Compound & Space group & Functional & Remark & E_f [eV per atom] \\
\hline
Mo3ReS5Se3 & No. 6 & PBE & doubtful: it includes the strain energy of another functional's geometry & -0.6 \\
PtNi2 & No. 63 & MACE-MPA-0 (machine-learned potential) & - & -0.1 \\
scandium tantalate & No. 2 & SevenNet-l3i5 (machine-learned potential) & - & -3.2 \\
ordered Si0.5Ge2.5N4 & No. 6 & PET-OMAD-S (machine-learned potential) & - & -0.4 \\